Calculated properties

Formula  Symmetry  System  Method  Result
Mo2Ti  Fd-3m  -  DFT-r2SCAN  electronic density of states near the Fermi level (within about 0.2 eV) 0.534 states/eV per atom; free-carrier plasma energy averaged over all directions 4.987 eV; ρ × λ (directional average) 12.10 10⁻¹⁶ Ω m²
AlAgMg2Te4  I-42m  -  DFT-r2SCAN  B0 42 GPa
ZrBi2MgO6  R-3  -  DFT-r2SCAN  calculated lowest direct band-gap energy E_dir 3.112 eV
SrMg2SnSi  I4mm  -  BLYP  atomic volume 26.6 Å³/atom
LuRuSn  P4/nmm  on the lattice of LaRuSn  DFT-PBEsol  electronic density of states near the Fermi level (within about 0.2 eV) 0.730 states/eV per atom; free-carrier plasma energy averaged over all directions 3.213 eV; ħω_p,ab 3.294 eV; c-axis Drude plasma frequency 3.045 eV; ρ × λ (directional average) 18.32 10⁻¹⁶ Ω m²; basal-plane ρλ 17.58 10⁻¹⁶ Ω m²
W2MoN3  R32  -  DFT-PBEsol  B0 397 GPa
CuSi2P3  Imm2  at 6 GPa  DFT-HSE06  calculated band gap 0.20 eV
PbSi4C5  I-4  -  DFT (LDA)  harmonic mean of the directional hole effective masses 0.499 mₑ